DFT results

monoclinic InO4V (C2/m, monoclinic)
functional: DD-r2SCANH
calculated largest energy gap near the Fermi level: 5.859 eV
calculated energy gap between occupied and unoccupied states: 5.859 eV